formula	space group	case	functional	remark	result
gamma-ZrH	-	+1.6% (001) biaxial strain, out-of-plane dimension fixed	LDA	-	strain energy Es 4.785 meV per atom; direction-averaged in-plane stress σip (positive for tension) 3.877 GPa
GaIn2BNP3	P1	(010) in-plane biaxial strain of +2%	r2SCAN	-	cell volume per atom 18 Å^3/atom
Pt6CrNb	P4/mmm	-	PBEsol	-	crystallographic density Dx 18.23 g/cm³; average distance from each atom to its closest neighbor 2.761 Å; cell parameter a 3.917 Å; c 7.809 Å; mean distance between the niobium site and the 12 closest atoms 2.762 Å
Au2V	Cmcm	-	r2SCAN	-	N(E) within ~0.4 eV of EF 0.566 states/eV per atom; largest single-site spin moment (m_max) 2.171 μB
spinel Co2MgO4	-	-	HSE06	-	calculated Eg (direct) 4.178 eV
Cu6GdLaCa	P6_3/mmc	-	PET-OMat-S (machine-learned potential)	-	cell volume per atom 20 Å^3/atom
β1-ThK2F6	-	-	PBEsol	-	modulus of rigidity (Hill average) 20.13 GPa; VRH Young's modulus 52.81 GPa; single-crystal elastic constant C11 69.02 GPa; single-crystal elastic constant C12 35.08 GPa; single-crystal elastic constant C13 22.55 GPa
In2Se5	Cc	-	r2SCAN	-	calculated band gap 1.4 eV
WVTa2N4	P3m1	(0001) in-plane biaxial strain of -1.2%	PBEsol	-	N(E) within ~0.2 eV of EF 0.240 states/eV per atom; strain energy Es 7.286 meV per atom; direction-averaged in-plane stress σip (positive for tension) -9.755 GPa
CaAg2Cl4	C2/m	with the lattice vectors of Ag2CaBr4	PET-OMAD-S (machine-learned potential)	-	incompressibility 11 GPa
RuCo2NiAl4	P4/mmm	-1.2% biaxial strain in the (100) plane	r2SCAN	-	calculated band gap 0.0 eV
Sn4SSe2Te	P4/mmm	-	HSE06	doubtful: it includes the strain energy of another functional's geometry	formation enthalpy -0.3 eV atom⁻¹
NiSeO3	Pnma	(001) in-plane biaxial strain of -4.5%	HSE06	not the ground state	calculated band gap 4.1 eV
VTi2ScO6	R3	-	SevenNet-l3i5 (machine-learned potential)	-	cell volume per atom 11 Å^3/atom
2H-WTe2	P63/mmc	-1.5% uniaxial strain along [11-20]	r2SCAN+rVV10	-	cell volume per atom 26 Å^3/atom
Bi2Ni2LaMg	P-3m1	-	PET-OMat-S (machine-learned potential)	without LO-TO splitting	highest-frequency Γ mode without LO–TO splitting 221 cm^-1